crystal; symmetry; functional; result
Sc4Ga2O; I4/mmm, tetragonal; DFT-r2SCAN; "electric field gradient V_zz at Ga -2.37 ×10²¹ V/m²; EFG asymmetry (Ga) 0.00; absolute value of the nuclear quadrupole coupling constant of gallium 9.79 MHz; highest NQR transition frequency for Ga 4.89 MHz; electric field gradient V_zz at O 3.71 ×10²¹ V/m²; EFG asymmetry (O) 0.00"
CsCeS2Cl; P21/m, monoclinic; r2SCAN+rVV10; "electric field gradient V_zz at Cs -7.47 ×10²¹ V/m²; EFG asymmetry (Cs) 0.91; absolute value of the nuclear quadrupole coupling constant of cesium 0.619 MHz; highest NQR transition frequency for Cs 0.121 MHz; electric field gradient V_zz at Ce -9.80 ×10²¹ V/m²; EFG asymmetry (Ce) 0.84"
MgCdPu2O8; Cmmm; r2SCAN+U; "electric field gradient V_zz at Mg -1.43 ×10²¹ V/m²; EFG asymmetry (Mg) 0.29; absolute value of the nuclear quadrupole coupling constant of magnesium 6.90 MHz; highest NQR transition frequency for Mg 2.04 MHz; electric field gradient V_zz at Cd -13.0 ×10²¹ V/m²; EFG asymmetry (Cd) 0.51"
NaSbSe2; C2/c, monoclinic; r2SCAN+rVV10; "electric field gradient V_zz at Na 0.48 ×10²¹ V/m²; EFG asymmetry (Na) 0.12; absolute value of the nuclear quadrupole coupling constant of sodium 1.21 MHz; highest NQR transition frequency for Na 0.605 MHz; electric field gradient V_zz at Sb -17.4 ×10²¹ V/m²; EFG asymmetry (Sb) 0.85"
Ba2Cu2ThSe5; C2/m, monoclinic; r2SCAN+rVV10; "electric field gradient V_zz at Ba 5.19 ×10²¹ V/m²; EFG asymmetry (Ba) 0.51; absolute value of the nuclear quadrupole coupling constant of barium 29.6 MHz; highest NQR transition frequency for Ba 15.4 MHz; electric field gradient V_zz at Cu 1.22 ×10²¹ V/m²; EFG asymmetry (Cu) 0.10"
Ni5SiTe2; I4/mmm; r2SCAN+rVV10; "electric field gradient V_zz at Si -1.26 ×10²¹ V/m²; EFG asymmetry (Si) 0.00; electric field gradient V_zz at Te -9.17 ×10²¹ V/m²; EFG asymmetry (Te) 0.00"
Hf2MnAg; P4/mmm; DFT-r2SCAN; "electric field gradient V_zz at Hf 5.69 ×10²¹ V/m²; EFG asymmetry (Hf) 0.00; absolute value of the nuclear quadrupole coupling constant of hafnium 464 MHz; highest NQR transition frequency for Hf 99.4 MHz; electric field gradient V_zz at Mn 1.57 ×10²¹ V/m²; EFG asymmetry (Mn) 0.00"
RaCu2O2; I41/amd, tetragonal; DFT-r2SCAN; "electric field gradient V_zz at O -4.57 ×10²¹ V/m²; EFG asymmetry (O) 0.95; absolute value of the nuclear quadrupole coupling constant of oxygen 2.83 MHz; highest NQR transition frequency for O 0.753 MHz"
YUO4; R-3m; r2SCAN+U; "electric field gradient V_zz at Y -2.71 ×10²¹ V/m²; EFG asymmetry (Y) 0.54"
La3YN4; P2/c, monoclinic; DFT-r2SCAN; "electric field gradient V_zz at Y -1.16 ×10²¹ V/m²; EFG asymmetry (Y) 0.15"
NpZr2F11; Ibam, orthorhombic; r2SCAN+U; "electric field gradient V_zz at Zr -6.55 ×10²¹ V/m²; EFG asymmetry (Zr) 0.38; absolute value of the nuclear quadrupole coupling constant of zirconium 27.9 MHz; highest NQR transition frequency for Zr 8.14 MHz"
Sr2Cu3InSn4; P-4m2, tetragonal; DFT-r2SCAN; "electric field gradient V_zz at Sr 2.64 ×10²¹ V/m²; EFG asymmetry (Sr) 0.51; absolute value of the nuclear quadrupole coupling constant of strontium 19.5 MHz; highest NQR transition frequency for Sr 3.17 MHz; electric field gradient V_zz at In -6.02 ×10²¹ V/m²; EFG asymmetry (In) 0.00"
RuSb; Pnma, orthorhombic; DFT-r2SCAN; "electric field gradient V_zz at Ru 5.18 ×10²¹ V/m²; EFG asymmetry (Ru) 0.27; absolute value of the nuclear quadrupole coupling constant of ruthenium 57.7 MHz; highest NQR transition frequency for Ru 17.1 MHz; electric field gradient V_zz at Sb -11.9 ×10²¹ V/m²; EFG asymmetry (Sb) 0.81"
Hf3N2; P-3m1, trigonal; DFT-r2SCAN; "electric field gradient V_zz at N -0.16 ×10²¹ V/m²; EFG asymmetry (N) 0.00; absolute value of the nuclear quadrupole coupling constant of nitrogen 0.080 MHz; highest NQR transition frequency for N 0.060 MHz"
TlGdP4O12; C2/c, monoclinic; DFT-r2SCAN; "electric field gradient V_zz at Tl -5.18 ×10²¹ V/m²; EFG asymmetry (Tl) 0.31; electric field gradient V_zz at Gd -3.61 ×10²¹ V/m²; EFG asymmetry (Gd) 0.50; absolute value of the nuclear quadrupole coupling constant of gadolinium 111 MHz; highest NQR transition frequency for Gd 57.6 MHz"
Sc4Rh2PdAg; R-3m, rhombohedral; DFT-r2SCAN; "electric field gradient V_zz at Ag -0.67 ×10²¹ V/m²; EFG asymmetry (Ag) 0.00"
Fr2KLaCl6; Fm-3m; r2SCAN+rVV10; "electric field gradient V_zz at Fr 0.00 ×10²¹ V/m²; electric field gradient V_zz at K 0.00 ×10²¹ V/m²; electric field gradient V_zz at La 0.00 ×10²¹ V/m²; electric field gradient V_zz at Cl 0.41 ×10²¹ V/m²; EFG asymmetry (Cl) 0.00; absolute value of the nuclear quadrupole coupling constant of chlorine 0.815 MHz"
GaSnO2; R-3m, rhombohedral; DFT-r2SCAN; "electric field gradient V_zz at Ga 3.72 ×10²¹ V/m²; EFG asymmetry (Ga) 0.00; absolute value of the nuclear quadrupole coupling constant of gallium 15.4 MHz; highest NQR transition frequency for Ga 7.69 MHz; electric field gradient V_zz at Sn 18.9 ×10²¹ V/m²; EFG asymmetry (Sn) 0.00"
HgIn2SnBr4; C2/m, monoclinic; r2SCAN+rVV10; "electric field gradient V_zz at In 3.67 ×10²¹ V/m²; EFG asymmetry (In) 0.02; absolute value of the nuclear quadrupole coupling constant of indium 68.5 MHz; highest NQR transition frequency for In 11.4 MHz; electric field gradient V_zz at Sn 1.87 ×10²¹ V/m²; EFG asymmetry (Sn) 0.00"
Ba2LuSbO6; Fm-3m; DFT-r2SCAN; "electric field gradient V_zz at Ba 0.00 ×10²¹ V/m²; electric field gradient V_zz at Lu 0.00 ×10²¹ V/m²; electric field gradient V_zz at Sb 0.00 ×10²¹ V/m²; electric field gradient V_zz at O 7.14 ×10²¹ V/m²; EFG asymmetry (O) 0.00; absolute value of the nuclear quadrupole coupling constant of oxygen 4.42 MHz"
KNaAmTaO5; P4/nmm, tetragonal; DFT-r2SCAN; "electric field gradient V_zz at K 1.97 ×10²¹ V/m²; EFG asymmetry (K) 0.00; absolute value of the nuclear quadrupole coupling constant of potassium 2.87 MHz; highest NQR transition frequency for K 1.43 MHz; electric field gradient V_zz at Na 0.73 ×10²¹ V/m²; EFG asymmetry (Na) 0.00"
CsUTaO6; Imma; DFT-r2SCAN; "electric field gradient V_zz at Cs -1.00 ×10²¹ V/m²; EFG asymmetry (Cs) 0.71; absolute value of the nuclear quadrupole coupling constant of cesium 0.083 MHz; highest NQR transition frequency for Cs 0.017 MHz; electric field gradient V_zz at U 3.21 ×10²¹ V/m²; EFG asymmetry (U) 0.28"
K(H2SeO3)(HSeO3); P21/c, monoclinic; r2SCAN+rVV10; "electric field gradient V_zz at K -1.43 ×10²¹ V/m²; EFG asymmetry (K) 0.26; absolute value of the nuclear quadrupole coupling constant of potassium 2.09 MHz; highest NQR transition frequency for K 1.05 MHz"
K2AuBr7; I4/mmm; r2SCAN+rVV10; "electric field gradient V_zz at K 0.007 ×10²¹ V/m²; EFG asymmetry (K) 0.00; absolute value of the nuclear quadrupole coupling constant of potassium 0.0098 MHz; highest NQR transition frequency for K 0.0049 MHz"